{"formula": "Pd6ZnBi", "sg": "P4/mmm", "xc": "Ziman's formula (on r²SCAN's electron-phonon coupling, with PBEsol's spin-orbit correction)", "relative increase in electron-phonon resistivity with temperature at 300 K in r²SCAN (spin-orbit correction included, if any) [% per K]": 0.344}